At the LC-ωPBE-D3(BJ)/SMD//B3LYP-D4 level, the solution-phase reaction SiHF(SiH₃)₂ + H₂O → SiHF(OH)(SiH₃) + SiH₄ (solvent: water) (undissociated molecules at 1 mol/L in pure water, no explicit solvent) (remark: checked against only a few measurements) shows a ΔG_rxn at 25 °C of -98.5 kJ/mol.
At the CCSD(T)//ωB97X-D3(BJ) level, the gas-phase dissociative ionization e⁻ + BMe3(PH3) → BMe2(PH3)⁺ + CH3 + 2 e⁻ (remark: not checked against measurements) shows a thermodynamic energy threshold E_thr at 0 K of 9.11 eV.
According to CCSD(T)//ωB97X-D3(BJ), the gas-phase ion-pair formation e⁻ + InCl(NMe2) → In(NMe2)⁺ + Cl⁻ + e⁻ (remark: not checked against measurements) has a thermodynamic energy threshold E_thr at 0 K of 5.75 eV.
At the ωB97M-V/SMD//B3LYP-D4 with no outer waters level, Ta(O₂)₃(H₂O)₂⁻ (aq) (distorted dodecahedral, singlet, ligand bound by 6 O; ligand, in any protonation state: peroxide) shows a highest occupied MO energy of -8.852 eV, a lowest unoccupied molecular orbital (LUMO) energy (state may be diffuse) of 0.730 eV, a continuum solvation free energy ΔG_solv of -439.9 kJ/mol and an electric dipole moment with respect to the center of mass of 16.03 D.
At the ωB97X-D3(BJ) level, gaseous MoCl5(NHMe) (name: pentachloro(methylamido)molybdenum) shows a Hirshfeld partial charge on molybdenum of 0.73 e, an algebraically smallest Hirshfeld charge of an individual chlorine atom of -0.19 e, a maximum Hirshfeld partial charge among the Cl atoms of -0.11 e and a Hirshfeld charge on the methylamido ligand of 0.06 e.
At the RPBE//rev-vdW-DF2 level, the reaction Mo(CH3)F4* + H* → MoF4* + CH4* on Mo(110) (remark: only an estimate, as no saddle converged) shows an activation energy relative to the separately adsorbed reactants of 1.33 eV.
According to RPBE//r²SCAN+rVV10, the reaction PH3(g) + Cl* → PH2* + HCl(g) (exchange with a surface group; the two bonds swap partners) at a surface Ge atom next to Si on Cl-covered Si(001)-2×1 (2.36 nm² cell) (remark: not checked against measurements) has an E_a (relative to the adsorbed state) of 1.42 eV, an apparent activation energy (TS relative to the separated reactants) of 1.48 eV and an activation energy of the reverse reaction starting from an intermediate of 0.20 eV.
According to r²SCAN (VASP), C_As at the (111) intrinsic stacking fault in GaAs [F-43m, #216] (charge -1) has a net atomic charge of C from Bader analysis, site nearest the fault plane of -1.3 e, a minimum C–Ga separation for the site nearest the fault plane of 2.051 Å, a C off-site displacement (site nearest the fault plane) of 0.01 Å, a QTAIM charge of C at a site remote from the fault of -1.3 e, a minimum C–Ga distance far from the fault plane of 2.050 Å and an off-center displacement of C far from the fault of 0.00 Å.
At the rev-vdW-DF2 level, GeCl₄ on Ir(111) bearing a (2×2) quarter layer of O at fcc sites (coverage 0.98 per nm², intact) (remark: not checked against measurements; at best metastable, as a reacted form is lower in r2SCAN+rVV10) shows an adsorption energy (negative if bound) of -0.66 eV.
At the ωB97M-V/SMD//B3LYP-D4 level, the intermediate in the aqueous cleavage of the Si-N bond of Si(NH2)3-NH2 (a cluster model of silicon nitride) by water (helped by NH4⁺) (3 further explicit waters, etchant at 1 mol/L, associative path; at this point: adduct) shows a WBI of the Si–N bond to the leaving group of 0.37, an IAO partial charge of the central Si of 1.73 e, an IAO charge on the leaving N of -0.77 e and a Wiberg index of the Si–O bond just formed of 0.57.
At the HSE level, the Va_Ga–Va_N center in GaN (charge -1, spin 1/2, about C1 symmetry, nucleus: Ga with 4 N at 1.85 to 1.98 Å, 3.87 Å from the atom with the most spin) shows a C_Q(⁶⁹Ga) of -28.4 MHz, a η_EFG of 0.10, a net spin within the atom's Voronoi cell of -0.001 electrons and a PAW-sphere p spin population of the atom of -0.001 electrons.
At the r²SCAN level, the I1-type BSF on (0001) in ZnS [P6₃mc, #186] (repeated every 47 Å) (remark: not checked against measurements; a shift away from the gap comes only from the repetition) shows a calculated band-gap shrinkage of 0.006 eV, a valence band edge shift with respect to the perfect crystal of -0.001 eV and a ΔE_c relative to the perfect crystal (positive = higher in energy) of -0.007 eV.
According to GGA-PBEsol, polar o-HfO₂ co-doped with cation-site Ta (6.25%) and anion-site N (3.12%) (stress-free, one quasi-random Hf30Ta2O62N2 cell, single domain, axis 1 the long one and 3 along the polarization as counted from fluorite) (remark: not checked against measurements) has an elastic stiffness constant C11 of 390 GPa, an elastic stiffness constant C22 of 402 GPa, an elastic stiffness constant C33 of 398 GPa, an elastic stiffness constant C23 of 134 GPa, an elastic stiffness constant C13 of 118 GPa and an elastic stiffness constant C12 of 150 GPa.
According to PBE0-D3(BJ)//ωB97X-D3(BJ), the gas-phase dissociative ionization e⁻ + i-C3F7OCH3 → CH3OCFCF3 + CF3⁺ + 2 e⁻ (parent molecule: heptafluoroisopropyl methyl ether) has a thermodynamic energy threshold E_thr at 0 K of 12.56 eV.
According to r²SCAN+rVV10 with HSE06 band edges, interstitial N in GeAsSe [Pnna] (with the pure elements as reservoirs) (remark: a lower state may be missing; not checked against measurements) has an E_form (E_F at midgap) of 1.75 eV and a favoured charge state with the Fermi energy at the middle of the band gap of 0.00 e.
According to HSE, the point defect Va_Hf in hafnon (HfSiO₄) (net spin 1 μB at charge +1 and 0 μB at charge 0) has a mass-weighted atomic displacement between the relaxed +1 and 0 charge states of 2.60 amu^½ Å and a max. atomic displacement, +1/0 of 0.16 Å.